{"formula": "otherwise hydrogen-terminated 4H-SiC(0001̄) surface with steps one bilayer high", "case": "reaction PH3(g) → PH2* + H* (dissociative adsorption) at two neighbouring atoms of a step's edge (bare Si and bare Si), 2.62 nm² supercell", "xc": "r2SCAN+rVV10", "remark": "this method missed its lab check on barriers; a barrierless path may exist; a spin crossing wasn't calculated", "Ea (relative to the adsorbed state) [eV]": 0.22, "activation energy of the reverse reaction [eV]": 2.71}
{"formula": "Cl segregant at the coincidence interface between Ir(111) and β-Si₃N₄(0001)", "case": "most open Ir site, solute density 1/1.60 nm⁻², coincidence cell 25:3, twist 30°, ε(Si₃N₄) = 3.2%, 3.2%", "xc": "r²SCAN", "remark": "not checked against measurements; an idealized interface, with no sites tried inside the Si3N4; the solute relaxes over 1 Å off that site", "segregation energy relative to a substitutional site in bulk Ir (negative = favorable segregation) [eV]": -3.64}